r2SCAN run on ErPt3Ga2 (#194), (0001) surface finished: work function = 4.7 eV
r2SCAN+rVV10 run on BaYScSn2Se (Pmmn), (001) surface finished: work function = 1.5 eV
r2SCAN+rVV10 run on TiNb2S6 (#193), (0001) surface finished: work function = 6.3 eV
r2SCAN run on FeSi-type RhSn, (100) surface finished: work function = 4.4 eV
r2SCAN+rVV10 run on PtSbAs (#61), (111) surface finished: work function = 4.9 eV
r2SCAN run on Y2ZnAl3 (#69), (111) surface finished: work function = 3.8 eV
r2SCAN run on ScTiPd2 (#225), (110) surface finished: work function = 3.7 eV
r2SCAN run on ordered TiOs2Sn0.5Si0.5 (#123), (111) surface finished: work function = 4.1 eV
r2SCAN run on Zr3Ta8C7 (#12), (100) surface finished: work function = 4.5 eV
r2SCAN run on ZrCo2Si2 (I4/mmm), (001) surface, no spin finished: work function = 3.5 eV
r2SCAN run on MnNi3Sn2 (P-3m1), (10-12) surface finished: work function = 4.4 eV
r2SCAN run on Ti10GaSb6 (#162), (11-20) surface finished: work function = 4.3 eV